DFT results

Calculations on InLaPt4 in F-43m with LDA (VWN) yield a DOS near EF (about ±0.2 eV) of 0.474 states/eV per atom.
Calculations on FeOZr3 in Pm-3m (at the lattice parameters of Zr3TiO) with rSCAN yield a DOS near EF (about ±0.2 eV) of 0.824 states/eV per atom, a DOS spin polarization near EF of -24.84 % and a max. atomic spin moment ms of 3.096 μB.
Calculations on Au2Si2Sr in I4/mmm with HSE06 yield a calculated band gap of 0.00 eV.
Calculations on Hf5Te in C2/m with GGA-PBEsol yield a cell volume per atom of 21.5 Å³/atom.
Calculations on ordered Sr0.25Ca0.75Ge in Cm with GGA-PBEsol yield a cell volume per atom of 25.0 Å³/atom.
With GGA-PBEsol, we obtain for Al2InIr3 in P4/mmm (remark: without LO-TO splitting) a highest Γ-point phonon frequency of 409 1/cm.
With HSE06, we obtain for khatyrkite (Al2Cu) a DOS near EF (about ±0.2 eV) of 0.280 states/eV per atom.
With r2SCAN+D3(BJ), we obtain for BrF5 (bromine pentafluoride) in Cmc21 (under 4.5 GPa pressure) a cell volume per atom of 12.5 Å³/atom.
Calculations on CsRbAuF6 in Cm (+3% biaxial strain in the (010) plane) with PET-MAD-S 1.6 (machine-learned potential) (remark: without LO-TO splitting) yield a highest Γ-point phonon frequency of 579 1/cm.
Calculations on LT-zirconium molybdate (uniaxial strain ∥ [010]: +1%) with GGA-PBEsol yield a lowest optical-branch frequency at the BZ center (negative for an imaginary mode) of 29.37 1/cm, an average ε∞ of 3.738 and a mean long-wavelength refractive index of 1.933.
With r²SCAN, we obtain for 4H-germanium in P63/mmc ((11-20) biaxial strain, ε∥ = +3.6%, ε⊥ = 0) a strain energy per atom of 29.73 meV/atom and a half-trace of the in-plane stress tensor (compression negative) of 5.388 GPa.
Calculations on TiSe2 (titanium diselenide) in Fd-3m with PET-OMAD-S (machine-learned potential) yield a Voigt–Reuss–Hill shear modulus of 25.39 GPa, a Hill Young's modulus EH of 64.59 GPa, an elastic constant C11 of 74.22 GPa, an elastic constant C12 of 33.70 GPa, an elastic constant C44 of 29.53 GPa and a Poisson's ratio (Voigt–Reuss–Hill average) of 0.272.
Calculations on AgGaGeSe4 in I-4 (uniaxial strain ∥ [100]: -1.2%) with GGA-PBEsol (remark: doubtful) yield an average ε∞ of 9.811 and a mean long-wavelength refractive index of 3.132.
With GFN1-xTB (tight binding), we obtain for Al4As5B in R3m a Voigt–Reuss–Hill shear modulus of 25.70 GPa, a Hill Young's modulus EH of 69.59 GPa, an elastic constant C11 of 114.7 GPa, an elastic constant C12 of 64.67 GPa, an elastic constant C13 of 51.58 GPa and an elastic constant C33 of 151.0 GPa.
With B3LYP, we obtain for CdCu2SeSiTe3 in Cm a calculated band gap of 1.51 eV.
With N12-SX, we obtain for AlMnOs in P4/nmm (uniaxial strain ∥ [100]: +2%) a DOS near EF (about ±0.2 eV) of 0.371 states/eV per atom.
Calculations on anatase hafnium dioxide with optB88-vdW yield a calculated lowest direct band-gap energy E_dir of 4.565 eV. When HfO2 (phase not stated) is measured, the smallest direct gap is 5.9 eV.
Calculations on TiMoSi in P-62m with GGA-PBEsol yield a Voigt–Reuss–Hill shear modulus of 85.54 GPa, a Hill Young's modulus EH of 224.3 GPa, an elastic constant C11 of 326.5 GPa, an elastic constant C12 of 153.6 GPa, an elastic constant C13 of 140.8 GPa and an elastic constant C33 of 268.7 GPa.
Calculations on Al2CuV in P4/mmm with r²SCAN yield a mass density of 5.209 g cm⁻³, a ⟨dNN⟩ of 2.638 Å, an a of 3.869 Å, a c of 3.587 Å and an average of the 12 shortest interatomic distances from the Cu site of 2.671 Å.
Calculations on AsBe4K4P3 in Imm2 with LDA yield a calculated lowest direct band-gap energy E_dir of 0.774 eV.
With r2SCAN+SOC, we obtain for Sr2CuPdAl6 in Amm2 a DOS near EF (about ±0.4 eV) of 0.383 states/eV per atom and an energy of mixing ΔE_mix (reference states: SrPdAl3 and SrCuAl3, both in space group I4mm) of -1.341 meV/atom.
Calculations on C6Mo5W in P-6m2 with LDA yield a calculated band gap of 0.00 eV.
With rVV10, we obtain for cubic strontium chloride a lowest optical-branch frequency at the BZ center (negative for an imaginary mode) of 144.2 1/cm.
With GGA-PBEsol, we obtain for AgIrS2 in P-3m1 (at the lattice parameters of NaIrS2) (remark: without LO-TO splitting) a highest Γ-point phonon frequency of 316 1/cm.
Calculations on Hg2MgTe4Zn in P-4m2 with r²SCAN (remark: without LO-TO splitting) yield a highest Γ-point phonon frequency of 270 1/cm.
With GGA-PBEsol, we obtain for AuIr2 in Fd-3m a cell volume per atom of 16.1 Å³/atom.
With SevenNet-0 (machine-learned potential), we obtain for A15 AsV3 a formation energy of -0.38 eV atom⁻¹.
Calculations on SeTe2 in R3m (under 0.5 GPa pressure) with LDA (remark: doubtful: the k-points may have missed a band edge, or a crossing of bands) yield a calculated band gap of 0.23 eV.
With GGA-PBEsol, we obtain for Cr3Si-type trimolybdenum silicide an a of 4.862 Å, a mass density of 9.131 g cm⁻³ and a ⟨dNN⟩ of 2.503 Å. As measured, it has a = 4.888 Å (A15) and a density of 8.97 g/cm³ (A15, from lattice constants, X-ray).
Calculations on AcO6ScW in P312 with HSE06+BSE yield a lowest direct exciton binding energy of 1.136 eV, a lowest dipole-allowed exciton energy of 3.999 eV and an index of refraction at 589 nm (excitons included) of 2.138.
With PET-MAD-S 1.6 (machine-learned potential), we obtain for Si4GeSn3 in P2 (-1.2% uniaxial strain along [001]) a cell volume per atom of 25.5 Å³/atom.
Calculations on ordered Sn0.4Si0.1Ge0.5 in R3m (under 0.5 GPa pressure) with r²SCAN yield a lowest optical-branch frequency at the BZ center (negative for an imaginary mode) of 31.72 1/cm.